RhSnPb (Ima2)
functional: CHGNet 0.3.0 (machine-learned potential)
ΔH_mix relative to RhSn2 (I4/mcm) and RhPb2 (I4/mcm): -31.93 meV per atom

BaYCo4P4 (P4/mmm), (101) surface, 10.6 Å film
functional: HISS
electron work function: 4.6 eV

NiLaSrO4 (I4mm), (100) face, 3.8 Å slab
functional: HSE06
ionization energy: 5.0 eV

HfSe3 (P21/m), Ag_Se (site 2 of 3), on 1 of 24 sublattice sites
functional: r2SCAN-L
remark: doubtful: it includes the strain energy of another functional's geometry
substitution energy: 0.6 eV

MgAl2Se4 (R-3m), sheet, 2 layers
functional: r2SCAN+D3(BJ)
ionization energy: 5.2 eV

InZn2La, thin film exposing the (001) face, thickness ≈ 8 Å, indices referred to the ordered cell, Al substituted for the outermost In
functional: PBEsol
density of states within about 0.2 eV of the Fermi energy: 0.602 states/eV per atom

CrW (P4/nmm), (001) face, 12.0 Å slab
functional: BLYP
electron work function: 3.3 eV

Fe2BaB2O7 (R32)
functional: HSE06
remark: not the ground state
calculated maximum gap around the Fermi energy: 3.855 eV
calculated energy gap between occupied and unoccupied states: 3.855 eV
maximum site-projected spin moment: 4.179 Bohr magnetons

NbSn (Cmcm)
functional: HSE06
density of states within about 0.4 eV of the Fermi energy: 0.419 states/eV per atom

Sn4GeSSe9 (P1), neutral Se_i, 30-site supercell, all Δμ = 0 relative to the elemental phases
functional: r2SCAN+D3(BJ)
remark: doubtful: it includes the strain energy of another functional's geometry
formation energy: 1.4 eV

Al2Au8Mg (P-1), Ga_Al, on 1 of 6 sublattice sites
functional: HSE06
substitution energy: 0.6 eV

geikielite (TiMgO3)
functional: rigid-ion Morse (force field)
G_VRH: 78.91 GPa
isotropic Young's modulus in the Voigt–Reuss–Hill (VRH) scheme: 204.1 GPa
c11: 324.1 GPa
c12: 127.8 GPa
c13: 81.63 GPa
c33: 267.8 GPa